Computed values

Compound; System; Theory; Remark; Result
α-cristobalite SiO2(101) with 4.9 Q³ silanols/nm²; "N atom (in C6H16NSi; bonded to 2 C and Si; accepting an H bond from O) of the adsorbed product of the step O-H* + SiMe3(NEt2) → O-SiMe2(NEt2)* + CH4, coverage 0.61 per nm²"; PBEsol ΔSCF on r2SCAN+rVV10 geometries; "its lab check passed, but had no case like this; the product may have lower forms"; N 1s XPS binding energy referred to the vacuum level of the surface before adsorption and calibrated to a single measured peak 404.35 eV
β-Si3N4(0001) surface with 6.0 NH2 and 6.0 NH groups per nm²; "surface N atom (bonded to H and Si, and to Si of the adsorbate; donating an H bond to N; level with the adsorbate-free surface's top heavy atom) beside the adsorbed product of the step N-SiH2Cl* + H → N-SiHCl* + H2 (earlier: SiH2Cl2 binds at N-H and loses Cl as HCl), coverage 0.67 per nm²"; HSE06 ΔSCF on r2SCAN+rVV10 geometries; "its lab check passed, but had no case like this; the product may have lower forms"; "N 1s XPS binding energy referred to the vacuum level of the surface before adsorption and calibrated to a single measured peak 401.64 eV; ΔBE(N 1s) vs. the substrate peak 1.20 eV"